Computed values

m-HfO₂, La_Hf-In_Hf complex, charge -1, spin 1/2, about C1 symmetry, nucleus: Hf with 7 O at 2.01 to 2.34 Å, 2.17 Å from the atom with the most spin | PBEsol on HSE06 geometries (remark: this charge is never the stable one) | net spin on the atom (in its Voronoi cell) -0.011 electrons
4H-SiC, Fᵢ-Sc_Si complex, 4H polytype, charge -1, spin 1/2, on the quasi-cubic site of Si, about C1 symmetry, nucleus: Sc with 1 F at 2.11 Å and 4 C at 2.11 to 2.26 Å, part of the defect, 2.26 Å from the atom with the most spin | DD-PBE0 on HSE06 geometries (remark: this charge is never the stable one) | net spin on the atom (in its Voronoi cell) 0.095 electrons
ordered Hf₀.₅Zr₀.₅O₂ [Pc, no. 7], Y_Zr-Y_Zr complex, polar orthorhombic phase, Hf and Zr in alternate (001) planes, charge -1, spin 1/2, about C1 symmetry, nucleus: Hf with 7 O at 2.09 to 2.25 Å, 2.1 Å from the atom with the most spin | PBEsol on HSE06 geometries (remark: this charge is never the stable one) | net spin on the atom (in its Voronoi cell) -0.009 electrons